Computed values

cubic aluminium antimonide (AlSb) (F$\bar{4}$3m), Ge_Al substitutional defect at a 90° Shockley partial with Al core, Burgers vector 1/6⟨112⟩, line along ⟨110⟩, glide plane (111), core structure: glide set, with the double-period reconstruction, one defect per 17.5 Å of line by HSE06 on r2SCAN geometries (remark: not checked against measurements) => most stable charge state (at the core, Fermi level at mid-gap) 1 e, most stable charge state (in the bulk, Fermi level at mid-gap) 1 e, transition level above the bulk valence band (+1/0, in the bulk) 1.18 eV, transition level above the bulk valence band (0/-1, in the bulk) 1.50 eV
AlAs (F-43m), interstitial H at the As core of the 30° Shockley partial, Burgers vector 1/6⟨112⟩, line along ⟨110⟩, glide plane (111), core structure: glide set, with its core atoms paired along the line, one defect per 16.1 Å of line by HSE06 on r2SCAN geometries (remark: not checked against measurements) => most stable charge state (at the core, Fermi level at mid-gap) -1 e, most stable charge state (in the bulk, Fermi level at mid-gap) -1 e, transition level above the bulk valence band (+1/-1, in the bulk) 1.04 eV
Si (Fd-3m), interstitial Be at the 30° Shockley partial, Burgers vector 1/6⟨112⟩, line along ⟨110⟩, glide plane (111), core structure: glide set, with its core atoms paired along the line, one defect per 15.4 Å of line by HSE06 on r2SCAN geometries (remark: not checked against measurements) => most stable charge state (at the core, Fermi level at mid-gap) 0.00 e, most stable charge state (in the bulk, Fermi level at mid-gap) 1 e, transition level above the bulk valence band (+2/0, at the core) 0.25 eV, transition level above the bulk valence band (+2/+1, in the bulk) 0.42 eV, transition level above the bulk valence band (+1/0, in the bulk) 0.89 eV
extra Fe atom in fluorosilicate glass (SiOF) with 7% F, E$_F$ − E$_{VBM}$ = E$_g$/2 by r2SCAN (remark: not checked against measurements; the glass is a bond-switching model) => most stable charge state 1 e